Calculated properties

Task: estimate the r2SCAN+rVV10 result for VSeCl in P-3m1, trigonal (remark: the magnetic order is undecided).
Answer: net magnetization 0.00 μB per atom

Task: estimate the DFT-r2SCAN result for Zn₂MnAs₂ in P-4m2, tetragonal.
Answer: largest site-resolved magnetic moment 4.11 Bohr magnetons, J_s 0.00 T and FM stabilisation energy against the most favourable competing order -134 meV per magnetic atom

Task: estimate the DFT-PBE result for MgCo2 in Fd-3m.
Answer: largest site-resolved magnetic moment 1.58 Bohr magnetons, J_s 0.84 T, absolute spin polarisation at the Fermi level 64 % and FM stabilisation energy against the most favourable competing order 69 meV per magnetic atom

Task: estimate the DFT-r2SCAN result for Mn₅Ge₃C in P6₃/mcm, hexagonal.
Answer: E_form -0.08 eV/atom